## LiBS₂O₈ (C2)
GW (G0W0 from r2SCAN) results
computed energy band gap: 10.7 eV

## kuksite (Pb₃Zn₃(TeO₆)(PO₄)₂)
hybrid DFT (HSE06) results
computed energy band gap: 4.7 eV
experiment: band gap 4.9 eV (trigonal)

## VW₃C₃ (P6₃mc), ISPIN = 1
DFT (r2SCAN) results
computed energy band gap: 0.0 eV

## RbLa3O5 (R3m)
hybrid DFT (HSE06) results
computed energy band gap: 4.6 eV

## HfRh₃ (Pm-3m)
DFT (r2SCAN) results
computed energy band gap: 0.0 eV
experiment: band gap 0 eV (Cu3Au type, a metal, no gap)

## LiSmO₂ (Pnma)
hybrid DFT (HSE06) results
remark: 4f levels left out
computed energy band gap: 4.1 eV

## cristobalite-type BPO₄
GW (G0W0 from r2SCAN) results
computed energy band gap: 11.3 eV

## KNO₂ (P2₁/c)
hybrid DFT (HSE06) results
computed energy band gap: 4.5 eV

## Ca₃Al₂P₄ (C2/c)
hybrid DFT (HSE06) results
computed energy band gap: 1.9 eV

## wurtzite-derived orthorhombic ZnSnN₂ (Pna2₁)
hybrid DFT (HSE06) results
computed energy band gap: 1.4 eV

## CaSc2ThO6 (R3)
hybrid DFT (HSE06) results
computed energy band gap: 6.1 eV

## Ti₅Se₄S₂Cl₈ (P3)
hybrid DFT (HSE06) results
computed energy band gap: 0.4 eV

## ScNi₂Zn₂Ge (P6/mmm)
DFT-PBE results
computed energy band gap: 0.0 eV

## Cs₂Se (P4/nmm)
hybrid DFT (HSE06) results
computed energy band gap: 2.8 eV

## BaCdTe₂ (I4/mcm)
hybrid DFT (HSE06) results
computed energy band gap: 1.8 eV

## Ni₇Rh₄H₄ (I4/mmm)
DFT (r2SCAN) results
computed energy band gap: 0.0 eV